DFT results

Nb4SnC3 [P63/mmc]; DFT-PBEsol; volume per atom 13 Å3/atom
CaPtGa₄ [Cmcm, No. 63]; r2SCAN+rVV10; ΔE_f -0.6 eV/atom